{"formula": "Ni2PdTe4", "sg": "No. 227", "xc": "r2SCAN meta-GGA", "K_0 [GPa]": 81}
{"formula": "AuCu3-type YIn3", "sg": "No. 221", "xc": "DFT-LDA", "K_0 [GPa]": 69}
{"formula": "Fe6Ga2B", "sg": "No. 123", "xc": "r2SCAN meta-GGA", "K_0 [GPa]": 149}
{"formula": "Ca2TiIrO6", "sg": "P21/c", "xc": "r2SCAN meta-GGA", "K_0 [GPa]": 195}
{"formula": "Y2In", "sg": "P63/mmc", "xc": "r2SCAN meta-GGA", "K_0 [GPa]": 56}
{"formula": "In24ReAs7Se24", "sg": "No. 1", "xc": "r2SCAN+rVV10", "K_0 [GPa]": 36}
{"formula": "Lu4SiS3", "sg": "No. 139", "xc": "r2SCAN+rVV10", "K_0 [GPa]": 98}
{"formula": "YFeAl", "sg": "Imma", "xc": "r2SCAN meta-GGA", "K_0 [GPa]": 82}
{"formula": "Bi2TeS5", "sg": "No. 11", "xc": "r2SCAN+rVV10", "K_0 [GPa]": 19}
{"formula": "CrB-type HfAl", "xc": "r2SCAN meta-GGA", "K_0 [GPa]": 124}
{"formula": "NaSrSnNbO6", "sg": "F-43m", "xc": "r2SCAN meta-GGA", "K_0 [GPa]": 180}
{"formula": "melilite-type Ca2ZnSi2O7", "xc": "r2SCAN+rVV10", "K_0 [GPa]": 103}